According to revTPSS, substitutional Nb on the Mo site in cubic Laves phase ZrMo2 (with 25% niobium) has a mean density of states in a window of roughly ±0.4 eV centred on E_F of 0.771 states/eV per atom.
According to DFT (LDA), hafnium germanate (space group P21/c, #14) has an electron effective mass m* of 0.43 m₀.
According to PET-MAD-S 1.6 (machine-learned potential), VSiC2 (space group P3m1, #156) has a formation energy per atom of -0.11 eV/atom.
At the DFT (r2SCAN) level, a 2D sheet of Y4C4IBr3 shows a theoretical band gap E_g of 0.00 eV.
According to optB88-vdW, substitutional P on the S site in ordered SnS0.5Se1.5 (space group P2/m, #10) (1 of 4 replaced) (remark: doubtful: the moment doesn't fit the electron count, so bands are partly filled on this k-mesh) has a total spin moment m_s of the cell of 0.881 μB and a maximum local spin moment of 0.222 μB.
At the DFT (r2SCAN) level, Te substituting for Se in Cu2ZnSnSe4 (space group I-42m) (1 in 20) (remark: doubtful: it includes the strain energy of another functional's geometry) shows a ΔE_sub of 0.51 eV.
According to DFT (PBE), a neutral Pd self-interstitial in pyrite-type palladium diarsenide (24-atom supercell, As-rich conditions) has a defect formation energy of 2.85 eV.
According to DFT (PBEsol), the (11-20) surface of In2PAs (space group P3m1) (4.2 Å film) has a conduction band minimum below the vacuum level of 3.62 eV.
According to PET-OMAD-S (machine-learned potential), the anosovite-type tantalum(V) nitride (001) surface (5.2 Å thick layer) has a surface formation energy of 2.14 J m⁻².
According to DFT (PBEsol), Al3NPAs (space group Imm2, #44) has a formation energy per atom of -0.58 eV/atom.
According to DFT (PBEsol), the RuPdGe2 (100) surface (space group P21, #4) (9.7 Å thick layer) has a nearest-neighbor distance averaged over all atoms of 2.503 Å, an extent of the slab's atomic coordinates along the surface normal of 7.955 Å and a shortest interatomic distance of 2.476 Å.
At the DFT (PBE) level, Y3Si2F (space group P-4m2, #115) shows a mean density of states in a window of roughly ±0.4 eV centred on E_F of 0.660 states/eV per atom.
At the HSE06@PBE level, the InGaAl2N4 (100) surface (space group I-4, #82) (11.5 Å thick layer) shows an ionization energy of 5.39 eV.
At the DFT (PBEsol) level, Cl substituting for S in a sheet of GeS (1 in 16) (remark: doubtful: it includes the strain energy of another functional's geometry) shows a ΔE_sub of 0.52 eV.
According to DFT (PBEsol), substitutional Sb on the Se site in Mg4P2Se (space group P4/mmm, #123) (1 of 4 replaced) (remark: doubtful: it includes the strain energy of another functional's geometry) has a ΔE_sub of 3.00 eV.
At the DFT (LDA) level, substitutional P on the C site in ordered Hf0.5Zr0.5C (space group R-3m, #166) (1 of 14 replaced) shows a mean density of states in a window of roughly ±0.4 eV centred on E_F of 0.164 states/eV per atom.